DFT results

| Compound | Space group | Functional | Remark | Highest Γ-point phonon frequency [cm^-1] |
|---|---|---|---|---|
| calcium zinc germanide (CaZn$_{3}$Ge$_{2}$) | C2/m | PET-OMAD-S (machine-learned potential) | without LO-TO splitting | 232 |